Computed values

LiGe2 [Cmcm]
functional: r²SCAN, for the best-conducting or the mean polarisation
Epl of the lowest plasmon mode (best-conducting or average polarization): 16.07 eV

O6 Pa1 Re1 [R-3]
functional: hybrid DFT (HSE06)
calculated band gap Eg: 2.84 eV

delafossite YCuO2 [R-3m]
functional: DFT (r2SCAN)
calculated density: 5.00 g/cm³
energy relative to competing phases: 21 meV/atom
energy of cohesion: 6.02 eV atom⁻¹

B2 Li3 Lu1 O6 [P-3]
functional: DFT (r2SCAN)
electronic dielectric constant: 2.87
lowest optical phonon frequency ω_opt(Γ): 110 cm⁻¹
highest zone-centre vibrational frequency including the LO shift: 1383 cm⁻¹
average frequency of the IR-active modes: 159 cm⁻¹